{"compound": "SrMg2Tl", "space_group": "P4/mmm", "method": "LDA", "density of states within about 0.2 eV of the Fermi energy [states/eV per atom]": 0.555, "mean carrier speed at the Fermi energy [10⁵ m/s]": 6.302}
{"compound": "tetragonal Zr2Ag", "space_group": "I4/mmm", "system": "external pressure of 1.5 GPa", "method": "PBE", "density of states within about 0.2 eV of the Fermi energy [states/eV per atom]": 0.663, "mean carrier speed at the Fermi energy [10⁵ m/s]": 4.104}